Computed values

We ran HSE06 ΔSCF on r2SCAN+rVV10 geometries on a C atom (in C4H10OSi; bonded to 3 H and C) of the adsorbed product of the step O-H* + O-Si(nPr)(OMe)2* → (O)2Si(nPr)(OMe)* + MeOH (earlier: Si(nPr)(OMe)3 binds at O-H and loses OMe as MeOH) on a-SiO₂ with OH coverage of 4.1 nm⁻² (0.69 nm⁻² coverage) (remark: its lab check passed, but had no case like this; one small patch, and a learned potential made the glass; the surface is metastable, as it has a lower form; the product may have lower forms) and found that its C 1s XPS peak position on a binding-energy scale zeroed at the adsorbate-free surface's vacuum level and calibrated with one measured line is 290.68 eV.
When a C atom (bonded to 3 H and C) of intact adsorbed Si(nPr)Cl3 on pristine ruthenium (0001) substrate (0.99 nm⁻² coverage) is calculated with RPBE ΔSCF on r2SCAN+rVV10 geometries (remark: its lab check passed, but had no case like this; at best metastable, as a reacted form is lower), the C 1s core-level binding energy relative to E_F (calibrated against one experimental peak) is 284.54 eV.
We ran r2SCAN ΔSCF on r2SCAN+rVV10 geometries on a C atom (in C4H10AlO; bonded to 3 H and C; one of 2 alike) of reacted AlMe2(OiPr) (split into C4H10AlO (on Mo and O) and CH3 (on Mo)) on p(2×1)-O/Mo(110) (0.5 ML, threefold hollow) (0.89 nm⁻² coverage) (remark: its lab check passed, but had no case like this; other products may be lower; the hole is probably overscreened in this small cell) and found that its C 1s core-level binding energy relative to E_F (calibrated against one experimental peak) is 285.13 eV.
We ran PBEsol ΔSCF on r2SCAN+rVV10 geometries on a C atom (bonded to 2 H, C and Zn, and to Hf of the surface) of intact adsorbed ZnEt2 on hydroxylated monoclinic HfO2(-111), with 2.3 terminal OH and 2.3 bridging OH per nm² (coverage 0.76 per nm²) (remark: its lab check passed, but had no case like this) and found that its C 1s XPS peak position on a binding-energy scale zeroed at the adsorbate-free surface's vacuum level and calibrated with one measured line is 288.81 eV.